Calculated properties

crystal  symmetry  system  functional  density of states N(E) averaged over approximately E<sub>F</sub> ± 0.2 eV [states/eV per atom]
Sr<sub>4</sub>Ca<sub>3</sub>Au<sub>2</sub>(0 1 0) surface  C2/m, no. 12  6.2 Å film  HISS  0.825